First-principles data

r2SCAN meta-GGA run on Σ3 (55-1)/(117)[1-10] asymmetric tilt grain boundary in fcc Cu, normal tensile loading at 0 K, zero lateral strain, bicrystal of 53 sites, 2.5 Å minimum width, 13 Å GB spacing, cutoff 450 eV (remark: a rearranged structure's, as its atoms slid first) finished: mean lateral stress (at the highest normal stress, tension positive) = 11.8 GPa, shear stress on the boundary plane (at the highest normal stress) = 0.8 GPa